{"compound": "V₇Ge", "space_group": "Pm3̄, no. 200", "system": "As(Ge), 1 out of 4", "method": "DFT (PBEsol)", "substitution energy [eV]": -0.41}
{"compound": "Zr₅ZnSb₃", "space_group": "P6₃/mcm, no. 193", "system": "Cd(Zn), 1 out of 4", "method": "PET-OMat-S (machine-learned potential)", "substitution energy [eV]": 0.97}
{"compound": "K₂HgTe₂", "space_group": "Ibam, no. 72", "system": "Sb(Te), 1 out of 12", "method": "SevenNet-0 (machine-learned potential)", "substitution energy [eV]": 1.19}
{"compound": "CoNi₃Cu₄", "space_group": "P4mm, no. 99", "system": "Li(Cu) (site 2 of 3), 1 out of 16", "method": "r2SCAN meta-GGA", "substitution energy [eV]": 0.01}
{"compound": "V₃Ni", "space_group": "Pm3̄n, no. 223", "system": "Pb(Ni), 1 out of 8", "method": "DFT (PBEsol)", "substitution energy [eV]": 2.40}
{"compound": "CaPt2O4", "space_group": "P42/mmc", "system": "Cu substituting for Pt, 1 in 8", "method": "DFT (PBEsol)", "substitution energy [eV]": 0.16}
{"compound": "Sr₂AlO₃H", "space_group": "I4mm, no. 107", "system": "Cd(Al), 1 out of 9", "method": "r2SCAN meta-GGA", "substitution energy [eV]": 7.17}
{"compound": "L12 NbRu₃", "space_group": "Pm3̄m, no. 221", "system": "Ta(Nb), 1 out of 8", "method": "DFT (PBEsol)", "substitution energy [eV]": -0.21}